Computed values

compound	symmetry	system	method	result
rhombohedral Cd<sub>2</sub>O<sub>6</sub>TeZn	R3, No. 146	-	r2SCAN meta-GGA	hole mass in the heaviest direction 8.57 mₑ; holes' distance to the next band at their edge 0.10 eV; electrons' least distance to the next band, among the states near their edge 4.14 eV; holes' least distance to the next band, among the states near their edge 0.00 eV; distance from the electrons' edge to the other spin's 0.00 eV; distance from the holes' edge to the other spin's 0.00 eV
tetragonal Br<sub>3</sub>CdRb	I4/mcm, No. 140	-	r2SCAN+rVV10	energy above competing phases 32 meV/atom
trigonal Cd<sub>3</sub>Mg<sub>5</sub>O<sub>18</sub>Ta<sub>4</sub>	P3, No. 143	-	r2SCAN+rVV10	volume 11.5 Å³/atom
monoclinic ClF<sub>2</sub>NO	Pm, No. 6	element: O	the Bethe-Salpeter equation for an X-ray absorption spectrum (on r2SCAN's bands)	cross-section at the first peak of the O K edge by the Bethe-Salpeter equation 9.194 Mb